LiHoMgWN4 (Pna2_1, orthorhombic) by DFT-r2SCAN => maximum electromechanical coupling coefficient k_t² 40.0 %, maximum longitudinal piezoelectric coefficient d_33 136.1 pC/N, e_33,max 2.49 C m⁻², maximum e31,f 3.36 C m⁻², maximum piezoelectric voltage constant g_33 283.0 mV m/N, maximum energy harvesting figure of merit e31,f²/ε 52.3 GPa
ZnHfN2 (Pna2_1, orthorhombic) by DFT-r2SCAN => maximum electromechanical coupling coefficient k_t² 11.1 %, maximum longitudinal piezoelectric coefficient d_33 20.4 pC/N, e_33,max 1.57 C m⁻², maximum e31,f 1.45 C m⁻², maximum piezoelectric voltage constant g_33 134.0 mV m/N, maximum energy harvesting figure of merit e31,f²/ε 16.3 GPa
K2Mg3Te4 (C222, orthorhombic) by r2SCAN+rVV10 => maximum electromechanical coupling coefficient k_t² 0.3 %, e_33,max 0.09 C m⁻², maximum e31,f 0.15 C m⁻², maximum energy harvesting figure of merit e31,f²/ε 0.3 GPa, d_h 0.0 pC/N
YAl3N4 (P6_3mc, hexagonal) by DFT-r2SCAN => maximum electromechanical coupling coefficient k_t² 8.9 %, maximum longitudinal piezoelectric coefficient d_33 9.5 pC/N, e_33,max 1.64 C m⁻², maximum e31,f 1.34 C m⁻², maximum piezoelectric voltage constant g_33 81.9 mV m/N, maximum energy harvesting figure of merit e31,f²/ε 17.4 GPa
Na3AlF6 (R3, rhombohedral) by DFT-r2SCAN => maximum electromechanical coupling coefficient k_t² 17.5 %, maximum longitudinal piezoelectric coefficient d_33 24.6 pC/N, e_33,max 0.95 C m⁻², maximum e31,f 0.71 C m⁻², maximum piezoelectric voltage constant g_33 258.6 mV m/N, maximum energy harvesting figure of merit e31,f²/ε 5.9 GPa
wurtzite CuCl (P6_3mc, hexagonal) by DFT-r2SCAN => maximum electromechanical coupling coefficient k_t² 5.3 %, maximum longitudinal piezoelectric coefficient d_33 16.7 pC/N, e_33,max 0.53 C m⁻², maximum e31,f 0.56 C m⁻², maximum piezoelectric voltage constant g_33 230.0 mV m/N, maximum energy harvesting figure of merit e31,f²/ε 5.0 GPa
AlTi3Si3O12N (R3) by DFT-r2SCAN => maximum electromechanical coupling coefficient k_t² 0.6 %, maximum longitudinal piezoelectric coefficient d_33 1.9 pC/N, e_33,max 0.47 C m⁻², maximum e31,f 0.46 C m⁻², maximum piezoelectric voltage constant g_33 17.5 mV m/N, maximum energy harvesting figure of merit e31,f²/ε 1.2 GPa
CaMgMn2O4 (Cmmm, orthorhombic) by a symmetry test for piezoelectricity => maximum electromechanical coupling coefficient k_t² 0.0 %, maximum longitudinal piezoelectric coefficient d_33 0.0 pC/N, unsigned longitudinal piezoelectric modulus d in the c direction 0.0 pC/N, e_33,max 0.00 C m⁻², maximum e31,f 0.00 C m⁻², maximum piezoelectric voltage constant g_33 0.0 mV m/N
MnSiN2 (Pna2_1, orthorhombic) by r2SCAN, with HSE06's ε∞ => maximum electromechanical coupling coefficient k_t² 1.4 %, maximum piezoelectric voltage constant g_33 32.8 mV m/N, maximum energy harvesting figure of merit e31,f²/ε 6.7 GPa, maximum thickness-shear mode (TSM) coupling k² 2.8 %
LiBaMgGaS4 (I-4) by DFT-r2SCAN => maximum electromechanical coupling coefficient k_t² 1.8 %, maximum longitudinal piezoelectric coefficient d_33 6.6 pC/N, e_33,max 0.34 C m⁻², maximum e31,f 0.50 C m⁻², maximum piezoelectric voltage constant g_33 76.6 mV m/N, maximum energy harvesting figure of merit e31,f²/ε 2.9 GPa
c-BN by DFT-r2SCAN => maximum electromechanical coupling coefficient k_t² 2.0 %, maximum longitudinal piezoelectric coefficient d_33 1.2 pC/N, e_33,max 1.12 C m⁻², maximum e31,f 0.97 C m⁻², maximum piezoelectric voltage constant g_33 18.8 mV m/N, maximum energy harvesting figure of merit e31,f²/ε 15.2 GPa
hexagonal GdFeO3 (P6_3cm, hexagonal) by r2SCAN+U, with HSE06's ε∞ => maximum electromechanical coupling coefficient k_t² 0.0 %, maximum piezoelectric voltage constant g_33 5.9 mV m/N, maximum energy harvesting figure of merit e31,f²/ε 0.1 GPa, maximum thickness-shear mode (TSM) coupling k² 0.1 %